First-principles data

At the r2SCAN+rVV10 level, SnGaCsS4 (P21/m) shows an energy above hull of 71 meV/atom, a cohesive energy of 3.68 eV/atom, a density of 3.68 g/cm³ and a formation energy with spin-orbit coupling of -0.885 eV/atom. In experiments on SnGaCsS4 (β, cubic, Pa-3), the density is 3.747 g/cm³ (X-ray). At the r2SCAN+rVV10 level, Sb-121 Mossbauer data on PtCs5Sb2 (R-3m) shows an isomer shift against InSb (Sb) of 0.79 mm/s, a quadrupole coupling (Sb) of 2.99 mm/s, a field gradient Vzz (Sb) of -6.81 ×10²¹ V/m² and a field gradient's asymmetry (Sb) of 0.00.